Calculated properties

## SrMg8Ir4 in I4/mmm, neutral B interstitial, 52-atom cell
HLE17 results
remark: doubtful: the cells may differ in a second way, such as a distortion that only some of them made, so their differences needn't come from the stated change
average DOS within approximately ±0.4 eV of the Fermi level: 0.468 states/eV per atom

## rorisite (CaFCl) in P4/nmm, No. 129, neutral F vacancy (VF), 48-atom cell, from the pure elements
SevenNet-l3i5 (machine-learned potential) results
energy of formation: 5.28 eV